* Si(001)-(2×1) surface terminated with hydrogen except at the reaction site, band of the wag of BH2 bonded to Ge and Si (mixed with the Ge-B stretch of BH2 bonded to Ge and Si; bend of SiH bonded to B and two Si; the lower in wavenumber of 2 such; one mode per cell) at the reacting site after the step BH3(g) → BH2* + H* (at the two atoms of one dimer (bare Si and bare Ge)), cell covering 2.4 square nanometres: r2SCAN+rVV10 (remark: the product may have lower forms) harmonic wavenumber 607 cm-1
* amorphous SiO₂ with 4.1 OH/nm², band of the bend of OH bonded to Si (mixed with the Si-O stretch of OH bonded to Si; motion of the slab's own bonds; the higher in wavenumber of 2 such; one mode per cell) at the reacting site before the step O-H* + SiMe3Cl → O-SiMe2Cl* + CH4, cell covering 1.5 square nanometres: r2SCAN+rVV10 (remark: such values missed their lab check in r2SCAN+rVV10; one small patch, and a learned potential made the glass; less sure, as it couples to atoms that were held) harmonic wavenumber 868 cm-1
* (0001) face of beta-Si₃N₄ carrying 6.0 NH₂ sites and 6.0 NH sites per nm², band of the scissor of NH2 bonded to Si (one mode per cell) at the reacting site after the step N-HfCl3* + NH3 → N-HfCl2(NH2)* + HCl (earlier: HfCl4 binds at N-H and loses Cl as HCl), cell covering 1.5 square nanometres: r2SCAN+rVV10 (remark: such values missed their lab check in r2SCAN+rVV10; the product may have lower forms) harmonic wavenumber 1597 cm-1, harmonic wavenumber with D in place of H 1184 cm-1
* hydroxylated α-Al₂O₃(0001) surface with 15.3 bridging OH groups per nm², band of the bend of OH bonded to two Al (the 3rd highest in wavenumber of 3 such; one mode per cell) at the reacting site before the step O-H* + MoCl5 → O-MoCl4* + HCl, cell covering 1.4 square nanometres: r2SCAN+rVV10 (remark: such values missed their lab check in r2SCAN+rVV10; less sure, as it couples to atoms that were held) harmonic wavenumber 759 cm-1, harmonic wavenumber with D in place of H 603 cm-1